First-principles data

crystal & case & theory & lowest Wiberg bond index (WBI) among the Co–carboxyl O bonds & greatest Wiberg BO of any Co–O(carboxy) bond & WBI(Co–N_amine) \\
\hline
[Co(C2H4NO2)3]- in aqueous media & octahedral, quartet, ligand bound by 3 amine N and 3 carboxyl O; ligand, in any protonation state: glycinate & ωB97M-V/SMD//B3LYP-D4 with no outer waters & 0.16 & 0.17 & 0.18 \\